Simulation summary

According to optB88-vdW//rev-vdW-DF2, the reaction Ru(C2H5)Cp(CO)2* → RuCp(CO)2* + C2H5* on Ru(10-15) precovered with 4.1 C2H5 per nm² (1.69 nm² cell) (remark: the same calculation in rev-vdW-DF2 missed its lab check on clean surfaces' barriers; it binds differently on the clean surface) has a ΔEa,app (covered − clean), with gas-phase reference states of 1.01 eV.